Calculated properties

At the r²SCAN+rVV10 level, MoO2Cl2 on the bare niobium (110) surface (0.81 intact molecules per nm²) (remark: partly dissociated, with a bond stretched by over 18%) shows a shortest interfacial Cl-Nb bond, adsorbate Cl to substrate Nb of 2.65 Å, a shortest interfacial Mo-Nb bond, adsorbate Mo to substrate Nb of 2.46 Å, a shortest interfacial O-Nb bond, adsorbate O to substrate Nb of 2.14 Å, a largest Δd(Mo-O) on adsorption of 0.437 Å and a largest Δd(Mo-Cl) on adsorption of 0.325 Å.
At the LAK on r²SCAN geometries level, an In atom (bonded to 5 O; 3.31 Å from the defect) at an O vacancy with one H 2.3 Å away (charge -1; as H on metal; the missing O was bonded to 1 In, 1 Ga and 1 Zn; the metals nearest to the vacant site are Ga at 1.6 Å, In at 1.8 Å, Zn at 2.6 Å, Zn at 2.9 Å and Ga at 3.4 Å) in non-crystalline In–Ga–Zn oxide with [In]:[Ga]:[Zn] = 2:1:1 (remark: such values missed their lab check, which had only other elements; a learned potential made the glass; metals trap two of the electrons, and in HSE06 such forms are almost never as stable as charge +1) shows a C_Q(¹¹⁵In) of 276 MHz.
At the r²SCAN-D4//rev-vdW-DF2 level, solid FeMn(acac)3(hfac)2 (molecular crystal, space group P-1, 2 formula units per primitive cell, an ordered model of a disordered crystal) (remark: the same calculation in rev-vdW-DF2 missed its lab check on differences between like compounds) shows an electronic sublimation energy (no vibrational corrections) of 161.5 kJ/mol, a sublimation enthalpy at 298 K from the static energy with a −2RT correction of 156.5 kJ/mol and a dispersion component (D4) of the static energy of sublimation of 102.1 kJ/mol.
At the r2SCAN meta-GGA level, an O atom (bonded to 3 Ga and 1 Zn; to 2 Ga and 1 Zn without the defect; 3.02 Å from the defect) at an O vacancy with one H 2.6 Å away (charge -1; as H on metal; the missing O was bonded to 3 Ga; the metals nearest to the vacant site are Ga at 1.4 Å, Ga at 1.6 Å, Ga at 2.2 Å, Ga at 3.4 Å and Zn at 3.4 Å) in amorphous Ga-Zn oxide (Ga:Zn = 2:1) (remark: not checked against measurements; a learned potential made the glass; metals trap two of the electrons; without the cell's charged background, about 0.2 eV higher per unit of positive charge; with the core hole its sign may differ) shows an initial-state contribution to the O 1s binding energy shift from the average over O atoms in the defect-free film of 1.16 eV and an O 1s binding energy shift in the initial-state approximation, relative to the same atom without the defect of 0.28 eV.
At the HSE06 on r²SCAN geometries level, an O atom (bonded to 3 Ga; 2.58 Å from the defect) at an O vacancy holding one H (charge -1; as H on metal; the missing O was bonded to 3 Ga; nearest metals Ga at 1.4 Å, Ga at 1.5 Å, Ga at 2.6 Å, Ga at 2.8 Å and Ga at 3.4 Å) in amorphous form of Ga2O3 (remark: such values missed their lab check; a learned potential made the glass; the structure isn't a minimum in HSE06; metals trap two of the electrons) shows a nuclear quadrupole coupling constant C_Q of ¹⁷O of 6.64 MHz.
According to rev-vdW-DF2, TaCl5 on the bare copper (100) surface (0.99 intact molecules per nm²) has a shortest interfacial Ta-Cu bond, adsorbate Ta to substrate Cu of 2.86 Å.
According to dielectric-dependent r²SCAN hybrid on r²SCAN geometries, Ni on B's site at the perfect screw dislocation in BN [F-43m] (Burgers vector 1/2⟨110⟩, line along ⟨110⟩, lowest core structure found, one defect per 10.2 Å of line) (remark: the same calculation in r2SCAN missed its lab check in Si) has an Eb to the dislocation (q = -1, Eb > 0 attractive) of 2.08 eV.
According to r²SCAN ΔSCF on r²SCAN+rVV10 geometries, an Al atom (bonded to 2 C and Cl, and to F of the surface) of intact adsorbed AlMe2Cl on amorphous SiO2 with 4.1 F per nm² (coverage 0.69 per nm²) (remark: not checked against measurements; one small patch, and a learned potential made the glass; the surface is metastable, as it has a lower form; at best metastable, as a reacted form is lower) has an Al 2p3/2 core-level shift (CLS) referenced to Al coordinated by 2 C and Cl in the free AlMe2Cl molecule of -0.85 eV, an initial-state contribution to the Al 2p3/2 core-level shift relative to Al bonded to 2 C and Cl in gaseous AlMe2Cl of -0.10 eV and a screening contribution to the Al 2p3/2 CLS relative to gas-phase DMACl (Al bonded to 2 C and Cl) of -0.75 eV.
According to r²SCAN ΔSCF on HSE06 geometries, an O atom (bonded to 1 Si at 1.62 Å and 1 Sb at 2.02 Å with an angle of 151°; bonded to the added Sb; at the Si0.75Ge0.25/SiO2 interface at the channel's upper face) at a Si dangling bond (backed by one Ge, one O and one Si) with Sb in place of the Si (charge 0; 0.3 Å into the Si0.75Ge0.25 from the Si0.75Ge0.25/SiO2 interface at the channel's upper face) in a stack of HfO2/SiO2/Si0.75Ge0.25(001) (channel strained to Si) (remark: atoms' shifts narrowly missed their lab check; one small model of the interface; the alloy is an ordered stand-in) has an O 1s XPS chemical shift from the mean line inside the amorphous SiO2 on the top face of the channel in the defect-free stack of -1.93 eV.
According to RPBE on rescaled r²SCAN geometries, a free-standing 1.48 nm thick (01-12) film of Pt2Al3 [P-3m1] (21 atomic layers) (remark: not checked against measurements) has a per-atom excess energy E_exc vs. bulk (0 K) of 0.188 eV atom⁻¹ and an excess energy per unit nominal surface area at 0 K of 1.36 J m⁻².
According to r2SCAN meta-GGA, P(Si)–V(C) in 4H-SiC [P6_3mc, No. 186] (C(k) and Si(k) sites, spin moment 1 μB in the +2 charge state and 0 μB in the +1 charge state, with the +1 state in a metastable geometry) (remark: such energies were too low in their lab check) has a vertical emission energy for radiative electron capture at charge state +2 of 1.53 eV, a vertical photoionization energy for electron emission from charge state +1 of 2.38 eV, an Eem^vert (h⁺ capture, initial q = +1) of 0.22 eV and a vertical optical ionization energy, hole to the valence band, initial charge state +2 of 1.08 eV.
At the HSE06 hybrid DFT level, C(O)–Si(Hf) in monoclinic HfO2 [P2_1/c, No. 14] (4-fold Hf-coordinated O site, mean distance 2.20 Å, total magnetic moment 0 μB for q = 0 and 1 μB for q = -1) (remark: it has rearranged away from the named sites; one charge is never the lowest (negative U); a lower electronic state was found; one vibration describes it poorly; the host also self-traps holes; such values missed their lab check) shows a luminescence band width at 0 K for capture of a hole by the defect with charge -1 of 0.47 eV.
According to r2SCAN meta-GGA, P on N's site next to interstitial F in wurtzite GaN [P63mc] (charge -1, Cs symmetry, atom: the defect's F, with 3 Ga, 3 N and 1 P as neighbours) (remark: the structure may be metastable in r2SCAN) has a highest single-atom vibrational wavenumber with all other atoms frozen of 493 cm-1, an Einstein-oscillator wavenumber ν̃_E for one atom vibrating along its second-stiffest axis in an otherwise rigid lattice of 463 cm-1 and an Einstein wavenumber along the softest principal axis (all other atoms fixed) of 379 cm-1.
According to r²SCAN ΔSCF on r²SCAN+rVV10 geometries, a C atom (bonded to 3 H and Si; one of 2 alike) of intact adsorbed SiMe2(NMe2)2 on clean MgO(100) surface (at a coverage of 0.71/nm²) (remark: not checked against measurements) has a C 1s BE shift referenced to C attached to 3 H and one Si in BDMADMS vapor of -0.09 eV, a C 1s core-electron binding-energy shift excluding final-state effects, relative to C coordinated by 3 H and Si in gas-phase SiMe₂(NMe₂)₂ of 0.80 eV and a C 1s ΔEB, final-state part (ref. C bonded to 3 H and 1 Si in SiMe2(NMe2)2 gas) of -0.89 eV.
At the r2SCAN meta-GGA level, substitutional Bi on the Nb site in amorphous Ni60Nb40 (average over sites) (remark: not checked against measurements; a learned potential made the glass; only 2 sites gave a value) shows an energy of substitution with Bi and Nb chemical potentials taken from the bulk elements of 1.06 eV.
According to ωB97M-V//ωB97X-D3(BJ), the gas-phase dissociation Ni(CO)2(NCMe)⁻ → Ni(CO)2⁻ + MeCN (NCMe: acetonitrile) (remark: not checked against measurements; the double hybrid and the other functionals disagree; the ion may have a lower form) has a dissociation energy D_0 of 0.66 eV.
According to binary-encounter-Bethe (BEB) theory on G0W0 levels//ωB97X-D3(BJ), gaseous HfCl3(O2CH) (name: trichloro(formato)hafnium) (remark: not checked against measurements) has a Maxwell-averaged electron ionisation rate coefficient ⟨σv⟩ at Te = 2 eV of 2.5e-16 m³/s, a Maxwell-averaged electron ionisation rate coefficient ⟨σv⟩ at Te = 3 eV of 2.7e-15 m³/s, a Maxwell-averaged electron ionisation rate coefficient ⟨σv⟩ at Te = 5 eV of 2.1e-14 m³/s and a Maxwell-averaged electron ionisation rate coefficient ⟨σv⟩ at Te = 10 eV of 1.2e-13 m³/s.
At the binary-encounter-Bethe (BEB) theory on Hartree-Fock orbitals with an ωB97M-V threshold level, gaseous Si(OMe)2(OEt) (name: ethoxodimethoxosilicon) (remark: this method missed its lab check) shows a maximum total EI cross section of 17.7 Å².
According to ωB97M-V//r²SCAN+rVV10, a neutral Ga atom on In's site in clean (110) surface of InSb (lateral cell area of 1.80 nm²) (remark: r2SCAN+rVV10 missed its lab check) has an E_seg (layer 6 → top layer), negative if favorable of 0.00 eV, a total-energy difference E_2nd layer − E_6th layer of -0.01 eV, a segregation energy, 6th atomic layer → 3rd atomic layer (negative = favourable) of -0.01 eV and an energy change on moving the atom from the sixth to the fourth layer of 0.00 eV.
According to r²SCAN+rVV10//rev-vdW-DF2, the reaction SiH3Cl* → SiH2Cl* + H* on Si-terminated IrSi(011) (axes b < a < c) precovered with 8.9 Cl per nm² (lateral cell area: 1.57 nm²) (remark: the same calculation in rev-vdW-DF2 missed its lab check on clean surfaces' barriers; the saddle has no imaginary mode on a rigid slab; any barrier to entering the layer is left out; DFT didn't follow the whole path) has a TS energy vs. gas-phase reactant of 0.28 eV.
According to HSE06-D3(BJ)//r²SCAN+rVV10, the reaction Cu* + 2 Cl* + CF3COOH(g) → Cu vacancy + CuCl(CF3COO)(g) + HCl(g) at a top Cu atom (originally bonded to 4 Cl) on CuCl2(001) (1.67 nm² cell) (remark: r2SCAN+rVV10 missed its lab check on which materials etch; a lower magnetic state may exist; its electronic state is in doubt) has a net reaction energy per atom removed of 3.84 eV.
At the r²SCAN+rVV10 level, Hf0.5Zr0.5O2:(Ca,Ta) in the polar Pca2₁ phase, on 3.12% and 6.25% of cation sites respectively (unstressed, one Zr15Hf14Ta2CaO64 SQS, uniform polarization inversion, SA-type oxygen displacement across the cation planes, Pbcm structure on the path) shows a volume per cation site (TS) of 32.74 Å^3 and a calculated band gap Eg (at the transition state) of 4.15 eV.
At the PBE0-D3(BJ)//ωB97X-D3(BJ) level, TaH2Cl3 + H2 → TaH3Cl2 + HCl (gas-phase protonolysis) (remark: the same calculation in ωB97M-V missed its lab check on transition metals' reaction enthalpies) shows a ΔH_rxn at 298 K of 138.2 kJ/mol.
According to HISS, a Ge dangling bond (backed by two Si and one Ge) with B in place of the Ge near the interface of SiO2 on relaxed Si0.25Ge0.75(001) (at a depth of 1.4 Å in the Si0.25Ge0.75 from interface 1) (remark: one site in one model; the same calculation in HSE06 missed its lab check) has a (0/-1) charge transition level above the VBM of Si0.25Ge0.75 of 0.91 eV.
According to r²SCAN+rVV10, a single Au_ad on Si(111) with all top-layer Si atoms singly Cl-terminated (remark: this method missed its lab check on metal adatoms; the adatom is metastable, as it's lower once it enters or rearranges the surface; may depend on the cell and k-mesh) has an atomic adsorption energy with respect to the isolated atom (negative means binding) of -0.960 eV.
According to HSE06 on r²SCAN geometries, a Zn atom (bonded to 4 O; 3.82 Å from the defect) at an O vacancy holding two H (charge +2; as one H on metal and a hydroxyl; the missing O was bonded to 4 Zn; nearest metals Zn at 1.9 Å, Zn at 2.0 Å, Zn at 2.2 Å, Zn at 2.4 Å and Zn at 2.7 Å) in amorphous In-Zn oxide (In:Zn = 1:5) (remark: such values missed their lab check; a learned potential made the glass) has a ⁶⁷Zn quadrupolar coupling constant C_Q of 37.4 MHz.
According to HSE06-D3(BJ)//r²SCAN+rVV10, the reaction OH* + phenol → OPh* + H2O (surface group's replacement) on wurtzite-phase ZnO(0001) ALD starting surface with 5.6 bridging hydroxyls (OH) per nm² (lateral cell area of 1.08 nm²) (remark: not checked against measurements; the polar slab has an unscreened field; the product isn't quite the equation's) has an energy of the separated products relative to the separated reactants of -0.62 eV, an E_rxn with the gaseous product still adsorbed, relative to the separated reactants of -1.97 eV and an E_des of the gaseous product of 1.35 eV.
At the HSE06 ΔSCF on r²SCAN geometries level, an In atom (with a share of the trapped electrons; neighbours O at 2.13, 2.18, 2.31, 2.39 and 2.46 Å; nearest metal Zn at 2.77 Å; 3.63 Å from the defect) at interstitial H (charge -1; as a hydroxyl; nearest metals Zn at 2.4 Å, Zn at 2.4 Å, Zn at 2.5 Å, Zn at 2.8 Å and In at 2.9 Å) in non-crystalline In–Ga–Zn oxide with [In]:[Ga]:[Zn] = 1:1:2 (remark: not checked against measurements; a learned potential made the glass; it may ionize in a larger cell; metals trap two of the electrons, and in HSE06 such forms are almost never as stable as charge +1; includes a lasting rearrangement of the glass; without the cell's charged background, about 0.2 eV higher per unit of positive charge) shows an In 3d core-level binding energy shift relative to the In average in the defect-free film of -1.24 eV.
At the r2SCAN meta-GGA level, a Ga atom (neighbours O at 1.82, 1.85 and 1.89 Å; H at 1.55 Å; nearest metal Zn at 2.97 Å; 1.55 Å from the defect) at an O vacancy holding two H (charge 0; as two H on metals; the missing O was bonded to 2 Ga and 1 Zn; nearest metals Zn at 1.7 Å, Ga at 2.3 Å, Ga at 2.3 Å, Zn at 3.4 Å and Ga at 3.4 Å) in amorphous Ga-Zn-O with Ga:Zn = 1:2 (remark: such values missed their lab check; a learned potential made the glass) shows a nuclear quadrupole coupling constant C_Q of ⁷¹Ga of -18.4 MHz and an EFG asymmetry parameter η of 0.66.
According to rev-vdW-DF2 with HSE06 band edges, a Ni(i) center in hafnon (HfSiO4) (Δμi = 0 for all elements, relative to the elemental phases) (remark: a lower state may be missing; not checked against measurements) has a formation energy (EF = Eg/2) of 3.82 eV and a lowest-formation-energy charge state at midgap of 1 e.
At the LAK on r²SCAN geometries level, P6_3mc ZnO with a substitutional Sr_Zn concentration of 5.9×10²⁰ cm⁻³ (1.39% of Zn sites) (neutral dopants in a periodic supercell, undoped r2SCAN lattice parameters, without SOC) (remark: not checked against measurements) shows a doping-induced valence band edge shift (aligned at the host cores) of 0.007 eV, a VBM spectral weight of 96 %, a Sr contribution to the valence band maximum of 0.1 %, a change in CBM energy due to doping, with the host atom cores as reference of 0.047 eV, a remaining spectral weight at the bottom of the conduction band of 97 % and a CBM weight on Sr of 0.3 %.
At the r2SCAN meta-GGA level, a Sr(C) center in cubic C [Fd-3m, No. 227] (q = +1, spin state 2S = 3) shows a minimum principal value of the onsite force-constant tensor Φii of the strontium atom of 24.7 eV/Å², an intermediate principal on-site spring constant k_mid of strontium of 34.3 eV/Å² and an on-site force constant of Sr along the stiffest direction of 34.3 eV/Å².